Calculated properties

With PBEsol ΔSCF on HSE06 geometries, we obtain for an Al atom (bonded to 3 N at 1.89 to 1.98 Å and 1 Ga at 2.68 Å; 1.8 Å from the defect's centre; 6.2 Å into the Al0.25Ga0.75N from the interface at the Ga face (0001) of Al0.25Ga0.75N) at an N vacancy (charge -1; 6.1 Å into the Al0.25Ga0.75N from the interface at the N face (000-1) of Al0.25Ga0.75N) in a stack of Al$_2$O$_3$ on (0001) Al$_{0.25}$Ga$_{0.75}$N (remark: atoms' shifts narrowly missed their lab check; one small model of the interface; the glass has partly ordered; the frozen core made Al's shifts 12% off in test molecules) a core-level Al 2p binding-energy shift (relative to the mean line inside the Al0.25Ga0.75N without the defect) of -0.55 eV, an initial-state part of the Al 2p shift (relative to the mean line inside the Al0.25Ga0.75N without the defect) of -0.01 eV and a final-state (screening) part of the Al 2p shift (relative to the mean line inside the Al0.25Ga0.75N without the defect) of -0.54 eV.

With r2SCAN ΔSCF on HSE06 geometries, we obtain for an Al atom (bonded to 5 O at 1.87 to 1.97 Å; 4.5 Å into the amorphous Al2O3 from the interface) in a stack of cation-terminated In$_{0.5}$Ga$_{0.5}$As(001) capped with Al$_2$O$_3$ (remark: atoms' shifts narrowly missed their lab check; one small model of the interface; the alloy is an ordered stand-in; the frozen core made Al's shifts 12% off in test molecules) a core-level Al 2p binding-energy shift (relative to the mean line inside the amorphous Al2O3) of 0.28 eV.

Calculations on a complex of an oxygen interstitial and silicon on the aluminum site (O$_{i}$–Si$_{Al}$) in corundum (Al$_2$O$_3$) (charge -1, atom: Al with 7 O at 1.82 to 2.36 Å, 2.0 Å from the defect) with r2SCAN ΔSCF (remark: such values missed their lab check, which had only other elements) yield a core-level Al 2p binding-energy shift (relative to the perfect crystal) of -0.27 eV, an initial-state part of the Al 2p shift (relative to the perfect crystal) of -0.23 eV and a final-state (screening) part of the Al 2p shift (relative to the perfect crystal) of -0.04 eV.

With PBEsol ΔSCF on r2SCAN geometries, we obtain for an Al atom (bonded to 3 O at 1.77 to 1.85 Å and 2 Ru at 2.52 to 2.92 Å; 2.3 Å into the amorphous Al2O3 from the electrode's outer plane) in a stack of amorphous Al2O3 between Ru(0001) electrodes (remark: atoms' shifts narrowly missed their lab check; one small model of the interface; the stack has a lower, rebuilt form; the shift's zero is unsure by a few tenths of an eV; the frozen core made Al's shifts 12% off in test molecules) a core-level Al 2p binding-energy shift (relative to the mean line 3 to 5.5 Å from the metal in the amorphous Al2O3) of -0.90 eV, an initial-state part of the Al 2p shift (relative to the mean line 3 to 5.5 Å from the metal in the amorphous Al2O3) of 0.07 eV and a final-state (screening) part of the Al 2p shift (relative to the mean line 3 to 5.5 Å from the metal in the amorphous Al2O3) of -0.97 eV.

Calculations on an Al atom (bonded to 4 O at 1.70 to 1.80 Å; 2.3 Å from the defect's centre; at the interface) at interstitial H (charge +1; 1.5 Å into the amorphous SiO2 from the interface) in a stack of amorphous Al2O3 on amorphous SiO2 with r2SCAN ΔSCF on HSE06 geometries (remark: atoms' shifts narrowly missed their lab check; one small model of the interface; includes a wider rearrangement of the stack; the frozen core made Al's shifts 12% off in test molecules; not converged with the cell's size) yield a core-level Al 2p binding-energy shift (relative to the same atom without the defect) of 0.34 eV.

With PBEsol ΔSCF on r2SCAN geometries, we obtain for an Al atom (bonded to 3 O at 1.82 to 1.95 Å and 4 W at 2.71 to 3.21 Å; 2.2 Å into the amorphous Al2O3 from the electrode's outer plane) in a stack of a-Al$_2$O$_3$ between tungsten (110) contacts (remark: atoms' shifts narrowly missed their lab check; one small model of the interface; the stack has a lower, rebuilt form; the shift's zero is unsure by a few tenths of an eV; the frozen core made Al's shifts 12% off in test molecules) a core-level Al 2p binding-energy shift (relative to the mean line 3 to 5.5 Å from the metal in the amorphous Al2O3) of -1.66 eV, an initial-state part of the Al 2p shift (relative to the mean line 3 to 5.5 Å from the metal in the amorphous Al2O3) of -0.67 eV and a final-state (screening) part of the Al 2p shift (relative to the mean line 3 to 5.5 Å from the metal in the amorphous Al2O3) of -0.99 eV.

Calculations on an Al atom (bonded to 3 O at 1.82 to 1.98 Å and 1 Al at 2.77 Å; 1.4 Å from the defect's centre; 2.9 Å into the amorphous Al2O3 from the interface) at an O vacancy (charge 0; 3.1 Å into the amorphous Al2O3 from the interface) in a stack of non-crystalline ZrO$_2$ layer over a non-crystalline Al$_2$O$_3$ underlayer with PBEsol ΔSCF on HSE06 geometries (remark: atoms' shifts narrowly missed their lab check; one small model of the interface; includes a wider rearrangement of the stack; the frozen core made Al's shifts 12% off in test molecules) yield a core-level Al 2p binding-energy shift (relative to the mean line inside the amorphous Al2O3 without the defect) of -0.88 eV, an initial-state part of the Al 2p shift (relative to the mean line inside the amorphous Al2O3 without the defect) of -0.24 eV and a final-state (screening) part of the Al 2p shift (relative to the mean line inside the amorphous Al2O3 without the defect) of -0.64 eV.

With PBEsol ΔSCF on r2SCAN geometries, we obtain for C on N's site next to interstitial H in wurtzite AlN [P63mc] (charge 0, atom: Al with 3 N at 1.89 to 1.90 Å and 1 C at 1.94 Å, 1.9 Å from the defect) (remark: such values missed their lab check, which had only other elements) a core-level Al 2p binding-energy shift (relative to the perfect crystal) of 0.07 eV.

With r2SCAN ΔSCF on HSE06 geometries, we obtain for an Al atom (bonded to 5 O at 1.76 to 2.20 Å; 3.9 Å into the amorphous Al2O3 from the interface at the N face (000-1) of GaN) in a stack of Al2O3 on GaN(0001) (remark: atoms' shifts narrowly missed their lab check; one small model of the interface; the glass has partly ordered; the frozen core made Al's shifts 12% off in test molecules) a core-level Al 2p binding-energy shift (relative to the mean line inside the amorphous Al2O3) of 0.27 eV.

Calculations on an Al atom (bonded to 5 O at 1.82 to 1.97 Å; 2.6 Å from the defect's centre; 1.9 Å into the amorphous Al2O3 from the interface) at interstitial H (charge +1; 1.1 Å into the amorphous Al2O3 from the interface) in a stack of non-crystalline Al$_2$O$_3$ layer over a non-crystalline InGaZn$_4$O$_7$ underlayer with HSE06 ΔSCF (remark: atoms' shifts narrowly missed their lab check; one small model of the interface; the frozen core made Al's shifts 12% off in test molecules) yield a core-level Al 2p binding-energy shift (relative to the mean line inside the amorphous Al2O3 without the defect) of 0.88 eV.

With PBEsol ΔSCF on r2SCAN geometries, we obtain for an Al atom (bonded to 5 O at 1.84 to 1.94 Å and 1 N at 2.11 Å; 2.0 Å into the amorphous Al2O3 from the electrode's outer plane) in a stack of metal-insulator-metal stack (amorphous Al$_2$O$_3$, TiN(001) electrodes, O excess of 5.2 atoms/nm²) (remark: atoms' shifts narrowly missed their lab check; one small model of the interface; the stack has a lower, rebuilt form; the shift's zero is unsure by a few tenths of an eV; the frozen core made Al's shifts 12% off in test molecules) a core-level Al 2p binding-energy shift (relative to the mean line 3 to 5.5 Å from the metal in the amorphous Al2O3) of -0.09 eV, an initial-state part of the Al 2p shift (relative to the mean line 3 to 5.5 Å from the metal in the amorphous Al2O3) of 0.39 eV and a final-state (screening) part of the Al 2p shift (relative to the mean line 3 to 5.5 Å from the metal in the amorphous Al2O3) of -0.48 eV.

Calculations on an Al atom (bonded to 4 O at 1.75 to 1.78 Å; 4.2 Å into the amorphous Al2O3 from the interface) in a stack of non-crystalline Al$_2$O$_3$ layer over a non-crystalline InGa$_3$Zn$_2$O$_8$ underlayer with PBEsol ΔSCF on HSE06 geometries (remark: atoms' shifts narrowly missed their lab check; one small model of the interface; the frozen core made Al's shifts 12% off in test molecules) yield a core-level Al 2p binding-energy shift (relative to the mean line inside the amorphous Al2O3) of -0.36 eV, an initial-state part of the Al 2p shift (relative to the mean line inside the amorphous Al2O3) of -0.43 eV and a final-state (screening) part of the Al 2p shift (relative to the mean line inside the amorphous Al2O3) of 0.07 eV.

With r2SCAN ΔSCF on HSE06 geometries, we obtain for an Al atom (bonded to 4 O at 1.75 to 1.80 Å; 1.6 Å from the defect's centre; 0.9 Å into the amorphous Al2O3 from the interface) at an O vacancy (charge +2; 1.0 Å into the amorphous Al2O3 from the interface) in a stack of non-crystalline HfO$_2$ layer over a non-crystalline Al$_2$O$_3$ underlayer (remark: atoms' shifts narrowly missed their lab check; one small model of the interface; includes a wider rearrangement of the stack; the frozen core made Al's shifts 12% off in test molecules) a core-level Al 2p binding-energy shift (relative to the mean line inside the amorphous Al2O3 without the defect) of 0.52 eV.

With PBEsol ΔSCF on r2SCAN geometries, we obtain for Al on Hf's site next to a vacancy of O in HfZrO4 [Pc] (polar orthorhombic phase, Hf and Zr in alternate (001) planes, charge +1, on the O site with 2 Hf at 2.04 to 2.13 Å and 1 Zr at 2.17 Å, atom: Al with 5 O at 1.83 to 1.93 Å, part of the defect) (remark: such values missed their lab check, which had only other elements) a core-level Al 2p binding-energy shift (relative to Al on Hf's site at charge -1) of 0.16 eV.

With HSE06 ΔSCF, we obtain for an Al atom (bonded to 4 O at 1.73 to 1.78 Å; 6.9 Å into the amorphous Al2O3 from the interface) in a stack of Al$_2$O$_3$-on-silicon system with (001) substrate orientation (remark: atoms' shifts narrowly missed their lab check; one small model of the interface; the frozen core made Al's shifts 12% off in test molecules) a core-level Al 2p binding-energy shift (relative to the mean line inside the amorphous Al2O3) of -0.38 eV.

With PBEsol ΔSCF on HSE06 geometries, we obtain for an Al atom (bonded to 4 O at 1.74 to 1.80 Å; 4.5 Å into the amorphous Al2O3 from the SiO2/Al2O3 interface nearest the channel's lower face) in a stack of Al2O3/SiO2 on Si(001) (remark: atoms' shifts narrowly missed their lab check; one small model of the interface; a final state kept from drawing electrons into an empty level; the frozen core made Al's shifts 12% off in test molecules) a core-level Al 2p binding-energy shift (relative to the mean line inside the amorphous Al2O3) of -0.41 eV, an initial-state part of the Al 2p shift (relative to the mean line inside the amorphous Al2O3) of -0.42 eV and a final-state (screening) part of the Al 2p shift (relative to the mean line inside the amorphous Al2O3) of 0.01 eV.

Calculations on an Al atom (bonded to 3 N at 1.84 Å; 0.0 Å from the defect's centre; 1.2 Å into the Al0.25Ga0.75N from the interface at the metal face (0001) of Al0.25Ga0.75N) at an Al dangling bond (backed by three N) (charge +1; 1.2 Å into the Al0.25Ga0.75N from the interface at the metal face (0001) of Al0.25Ga0.75N) in a stack of Si$_3$N$_4$ on polar-face Al$_{0.25}$Ga$_{0.75}$N with PBEsol ΔSCF on HSE06 geometries (remark: atoms' shifts narrowly missed their lab check; one small model of the interface; the frozen core made Al's shifts 12% off in test molecules) yield a core-level Al 2p binding-energy shift (relative to the same atom without the defect) of 1.45 eV, an initial-state part of the Al 2p shift (relative to the same atom without the defect) of 1.44 eV and a final-state (screening) part of the Al 2p shift (relative to the same atom without the defect) of 0.01 eV.

Calculations on a complex of a vacancy on the indium sublattice and aluminum on the zinc site (V$_{In}$–Al$_{Zn}$) in InGaZnO$_4$ [P2/m, no. 10] (Ga and Zn ordered in rows, charge -2, on the In site with 6 O at 2.15 to 2.21 Å, atom: Al with 4 O at 1.75 to 1.83 Å, part of the defect) with PBEsol ΔSCF on r2SCAN geometries (remark: such values missed their lab check, which had only other elements) yield a core-level Al 2p binding-energy shift (relative to Al on Ga's site at charge 0) of -0.39 eV.

With HSE06 ΔSCF, we obtain for an Al atom (bonded to 4 O at 1.74 to 1.80 Å; 1.9 Å into the amorphous Al2O3 from the interface) in a stack of amorphous Al2O3 on amorphous InGaZnO4 (remark: atoms' shifts narrowly missed their lab check; one small model of the interface; the frozen core made Al's shifts 12% off in test molecules) a core-level Al 2p binding-energy shift (relative to the mean line inside the amorphous Al2O3) of 0.05 eV.

With PBEsol ΔSCF on r2SCAN geometries, we obtain for a complex of an oxygen interstitial and aluminum on the gallium site (O$_{i}$–Al$_{Ga}$) in β-Ga$_2$O$_3$ (charge 0, on the Ga site with 6 O at 1.94 to 2.07 Å and the O site with 3 Ga at 1.84 to 1.94 Å, atom: Al with 6 O at 1.84 to 2.02 Å, part of the defect) (remark: such values missed their lab check, which had only other elements) a core-level Al 2p binding-energy shift (relative to Al on Ga's site at charge 0) of 0.00 eV.

Calculations on an Al atom (bonded to 1 O at 1.72 Å and 3 N at 1.81 to 1.94 Å; 0.8 Å into the amorphous Si3N4 from the interface) in a stack of non-crystalline Al$_2$O$_3$ layer over a non-crystalline Si$_3$N$_4$ underlayer with HSE06 ΔSCF (remark: atoms' shifts narrowly missed their lab check; one small model of the interface; the frozen core made Al's shifts 12% off in test molecules; the band offset between the layers probably has the wrong sign) yield a core-level Al 2p binding-energy shift (relative to the mean line inside the amorphous Al2O3) of -1.72 eV.

With HSE06 ΔSCF on HSE06+D3(BJ) geometries, we obtain for an Al atom (bonded to 5 O at 1.77 to 2.01 Å; 4.8 Å into the amorphous Al2O3 from the interface) in a stack of single-layer MoS$_2$ with an amorphous Al$_2$O$_3$ overlayer (remark: atoms' shifts narrowly missed their lab check; one small model of the interface; the frozen core made Al's shifts 12% off in test molecules) a core-level Al 2p binding-energy shift (relative to the mean line inside the amorphous Al2O3) of 0.24 eV.

Calculations on an Al atom (bonded to 6 O at 1.84 to 2.00 Å; 2.1 Å into the amorphous Al2O3 from the interface) in a stack of Al$_2$O$_3$/In-terminated InP(001) with r2SCAN ΔSCF on HSE06 geometries (remark: atoms' shifts narrowly missed their lab check; one small model of the interface; the frozen core made Al's shifts 12% off in test molecules) yield a core-level Al 2p binding-energy shift (relative to the mean line inside the amorphous Al2O3) of -0.01 eV.

With HSE06 ΔSCF, we obtain for an Al atom (bonded to 3 O at 1.80 to 1.82 Å and 1 As at 2.41 Å; 0.9 Å into the amorphous Al2O3 from the interface) in a stack of Al2O3 on As-terminated GaAs(001) (remark: atoms' shifts narrowly missed their lab check; one small model of the interface; the frozen core made Al's shifts 12% off in test molecules) a core-level Al 2p binding-energy shift (relative to the mean line inside the amorphous Al2O3) of -0.97 eV.